Simulation summary

Task: estimate the scalar-relativistic LDA result for a neutral Xe atom interacting with a neutral Tl atom in vacuum (b = 0 trajectory on the lowest electronic state found, as a function of relative translational energy) (remark: not checked against measurements; lacks spin-orbit coupling, which matters here).
Answer: internuclear separation at closest approach for E = 1 eV 2.551 Å, internuclear separation at closest approach for E = 3 eV 2.289 Å, internuclear separation at closest approach for E = 10 eV 1.956 Å, internuclear separation at closest approach for E = 30 eV 1.643 Å and internuclear separation at closest approach for E = 100 eV 1.317 Å

Task: estimate the r2SCAN ΔSCF result for a metal with a share of the trapped electrons at an O vacancy holding one H (charge -1; with two electrons trapped on metals) in amorphous In-Zn oxide (In:Zn = 1:5) (remark: not checked against measurements; a learned potential made the glass; without the cell's charged background, about 0.2 eV higher per unit of positive charge; most sites may ionize in a larger cell; most sites are probably less stable than at charge +1).
Answer: mean Zn 2p core-level binding-energy shift over 6 Zn sites (relative to the Zn mean in the defect-free film) 0.21 eV, Zn 2p BE shift vs. the defect-free film's Zn mean (lowest of 6 Zn sites) -0.15 eV and Zn 2p core-level shift (CLS) from the mean Zn 2p BE of the defect-free film, maximum across the 6 sites that are Zn 0.61 eV

Task: estimate the HSE06 + Boltzmann transport with a constant mean free path result for Pt5Ga3 (Cmmm) (r2SCAN structure, axes c < a < b) (remark: the same calculation in r2SCAN missed its lab check; the lattice has imaginary phonons at 295 K in one or more functionals; so anisotropic that a polycrystal's value can lie far from the mean).
Answer: apparent carrier concentration from the magnitude of the mean Hall coefficient at 295 K 2.24 ×10²² cm⁻³ and Hall mobility μH at 295 K per nanometer of mean free path 1.91 cm2/V·s

Q: What does r2SCAN+rVV10 give for a ferroelectric o-phase (Pca21) Hf0.5Zr0.5O2 (001) layer between two grounded W (110) contacts (t = 8 cation layers, cation-ordered, W (bcc) strained to lattice-match the film, abrupt monodomain model, P = 0 for cubic fluorite, upper interface with La on every outermost cation site and 1/2 V_O per site, P down (away from the upper interface)) (remark: not checked against measurements)?
A: The internal electric field along the film normal (positive along the polarization) is -1.9 MV/cm.

Task: estimate the rev-vdW-DF2 result for Ru(acac)2(CO) adsorbed on Ru(10-11) (acac: acetylacetonate) (remark: this method missed its lab check; some starts fell apart, so it may be short-lived).
Answer: formation energy referenced to solid Ru and gas-phase CH4, H2O and H2 8.31 eV

Task: estimate the rev-vdW-DF2//r2SCAN+rVV10 result for AlMe2Cl adsorbed on bare Si(100), with buckled dimers (p(2×2)) (coverage 0.85 per nm², reacted: split into AlCH3Cl (on Si) and CH3 (on Si), 1 Al-C bond opened) (remark: the same calculation in r2SCAN+rVV10 missed its lab check; counts from the monomer, though the vapour can be largely dimers; other products may be lower).
Answer: adsorption energy of the reacted state relative to the gas-phase molecule (negative if exothermic) -2.54 eV

Task: estimate the HSE06 result for Ti_S point defect in suspended monolayer 2H-MoS2 (remark: not checked against measurements).
Answer: formation energy when neutral (from hcp Ti and α-S) 2.42 eV

Q: What does r2SCAN-D4//ωB97X-D3(BJ) give for the gas-phase conversion of RhCl3 to Rh(NH2NH)Cl2 via protonolysis by N2H4 with release of HCl (remark: the same calculation in ωB97M-V missed its lab check on activation energies; the saddle lies below the separated products; a ground state's spin is unsure)?
A: The ΔH‡(298 K) relative to separated reactants on the singlet surface is -162.4 kJ mol⁻¹.

Task: estimate the r2SCAN+rVV10 result for a free-standing (110) slab of monoclinic (P21/c) ZrO2 with 8 cation layers (1 × (O → 2 F) per face per cell, cell area 39 Å²) (remark: not checked against measurements).
Answer: average bond length d_avg of F at the surface (cation coordination number 1) 1.92 Å, average partial charge (Bader) on surface F attached to 1 cation -0.70 e, average surface M–F_2c bond length 2.16 Å, average q_Bader of surface F bound to 2 cations -0.78 e, average surface M–O_3c bond length 2.10 Å and average q_Bader of surface O bound to 3 cations -1.30 e

Task: estimate the r2SCAN+rVV10 result for near-interface V_O, SiO2 on Si-strained Si0.75Ge0.25(001) (0.9 Å into the Si0.75Ge0.25 from interface 1, total charge 0, reaction: Si-Si + H2O → Si-OH + H-Si) (remark: one path at one site in one model; not checked against measurements).
Answer: ETS − EIS 0.96 eV, activation energy of the reverse reaction 1.61 eV and energy change of the reaction (products minus reactants) -0.64 eV

Task: estimate the HISS result for the Sn_Ge-H_i associate in diamond-cubic Ge (total magnetic moment 0 μB for q = +1 and 1 μB for q = 0, metastable configuration at q = +1) (remark: one charge is never the lowest (negative U); the pair isn't bound at some charges; one charge would lose its carrier to a band).
Answer: mass-weighted atomic displacement between the relaxed +1 and 0 charge states 2.55 amu^½ Å and largest atomic displacement between the +1 and 0 charge states 0.19 Å

Q: What does optB88-vdW//r2SCAN+rVV10 give for the reaction [C6H5S]* + Ru(tmm)(CO)3 → [C6H5S]Ru(tmm)(CO)2* + CO (Ru(tmm)(CO)3 = tricarbonyl(trimethylenemethane)ruthenium) at a full inhibitor layer of benzenethiol (bound by PhSH → C6H5S* + ½ H2; 2.8 per nm²) on clean TiN(100) surface (1.78 nm² supercell) (remark: not checked against measurements; a higher saddle may lie on the way; a spectator ligand has slipped on or left its metal; an unconfirmed saddle)?
A: The ΔETS (vs. separated reactants) is 0.79 eV.

Q: What does PBEsol give for NbSe3 (No. 11) (r2SCAN-relaxed structure, b < a < c) (remark: without dispersion, so weakly bound layers or chains may lie too far apart)?
A: The ⟨vF⟩ is 3.80 ×10⁵ m/s.

Q: What does PBEsol + Boltzmann transport with a constant mean free path give for La3Sn4 (No. 63) (structure optimized with r2SCAN, axes chosen so that c > b > a) (remark: the same calculation in r2SCAN missed its lab check)?
A: The ordinary RH at 295 K (H ∥ a, low-field limit, negative if electron-like) is 2.74 ×10⁻¹⁰ m³/C, the ordinary Hall coefficient for B ∥ b and ωcτ ≪ 1 at 295 K (RH < 0 for electrons) is 15.0 ×10⁻¹⁰ m³/C, the ordinary weak-field Hall coefficient at 295 K with the field along the c axis (negative for electron-like carriers) is 11.0 ×10⁻¹⁰ m³/C and the low-field ordinary Hall constant at 295 K, averaged over field directions (positive if hole-like) is 9.58 ×10⁻¹⁰ m³/C.

Task: estimate the one-shot HSE06 on r2SCAN+rVV10 orbitals and geometries result for a free-standing (-111) slab of monoclinic (P21/c) ZrO2 with 6 cation layers (Zr-site Al doping in the second metal layer, 2 Al and 1 vacant O site per 44 Å² of film, uncapped) (remark: the same calculation in r2SCAN+rVV10 missed its lab check; the doped film is only metastable with the dopants in the middle).
Answer: dopant segregation energy referenced to the central layers of the film (negative values favour segregation) -0.357 eV per Al

Q: What does RPBE//rev-vdW-DF2 give for MoOCl4(ads) → MoOCl3(ads) + Cl(ads) on Mo(110) at a NH precoverage of 10.7 nm⁻² (surface cell area 1.12 nm²) (remark: the layer rearranges into a higher form than its reference, and a lower one may exist; the clean surface's value is doubtful)?
A: The transition-state destabilization relative to the clean surface, both energies referenced to the gas (positive = less stable) is 3.13 eV.

Task: estimate the RPBE//rev-vdW-DF2 result for the reaction Al(C2H5)3F* → Al(C2H5)2F* + C2H5* on Al-terminated γ-TiAl(110) (remark: this method puts whole depositions too far uphill).
Answer: ΔE_rxn (species adsorbed separately) -0.17 eV

Task: estimate the B2GP-PLYP-D3(BJ)//ωB97X-D3(BJ) result for the gas-phase dissociation RuEt(CO)2 → Ru(CO)2 + C2H5 (remark: not checked against measurements).
Answer: 0 K bond dissociation energy 2.38 eV

Task: estimate the dielectric-dependent range-separated hybrid r2SCAN result for an adatom of W on free-standing monolayer WS2 (2H) under 2% biaxial compression.
Answer: thermodynamically stable charge state with the Fermi level at mid-gap 0.00 e, maximum stable charge state 1 e and minimum stable charge state -1 e

Q: What does ωB97M-V/SMD//B3LYP-D4 give for F⁻-induced scission of the Si-Cl bond of the halogen-etched Si model cluster Si(SiH3)3-Cl in water (no further explicit waters, etchant at 1 mol/L, direct path with no adduct) (remark: this method missed its lab check; no saddle was found, so a constrained structure stands in for it; with so few waters the separated reactants lie too high, so the etchant seems too reactive)?
A: The transition-state free energy relative to infinitely separated reactants at 25 °C (Si–F bond forms as Si–Cl bond breaks) is 19.2 kJ mol⁻¹.

Q: What does r2SCAN give for a freestanding 3.1 nm thick membrane with (111) surface orientation, made of Cu (No. 225) (15 atomic layers thick, [10-1] transport at 300 K, states projected onto atom-centered spheres)?
A: The relative contribution of atomic layer 7 from the top to the ballistic conductance is 6.7 % and the relative contribution of atomic layer 8 from the top to the ballistic conductance is 6.7 %.

Q: What does r2SCAN give for an O atom (neighbours Zn at 1.88 Å (which has 4 O), Zn at 1.92 Å (4 O), In at 2.27 Å (6 O), Zn at 2.47 Å (4 O); 2.57 Å from the defect) at an O vacancy holding one H (charge -1; as H on metal; the missing O was bonded to 4 Zn; nearest metals Zn at 1.1 Å, Zn at 1.6 Å, Zn at 2.2 Å, Zn at 3.2 Å and Zn at 3.3 Å) in amorphous In-Ga-Zn oxide (In:Ga:Zn = 1:1:4) (remark: such values missed their lab check; a learned potential made the glass; metals trap two of the electrons, and in HSE06 such forms are almost never as stable as charge +1; includes a lasting rearrangement of the glass)?
A: The nuclear quadrupole coupling constant C_Q of ¹⁷O is -1.09 MHz and the electric field gradient asymmetry parameter is 0.34.

Q: What does r2SCAN+rVV10 give for an F atom (in F5Mo; bonded to Mo) of the adsorbed product of the step O-H* + MoF6 → O-MoF5* + HF on hydroxylated α-Al2O3(0001) surface with 15.3 bridging OH groups per nm² (at a coverage of 0.73/nm²) (remark: the product may have lower forms)?
A: The d(F–Mo) is 1.88 Å and the vertical distance above the highest heavy atom of the adsorbate-free surface is 4.2 Å.

Task: estimate the r2SCAN+rVV10//rev-vdW-DF2 result for cyclo[CH2CH2CH2CH2CH2CH2]* → cyclo[CH2CH2CH2CH2CH2CH]* + H* on Ir(211) (remark: the same calculation in rev-vdW-DF2 missed its lab check).
Answer: energy barrier for the surface reaction from the adsorbed initial state 0.25 eV and apparent activation energy relative to the gas-phase reactant -0.80 eV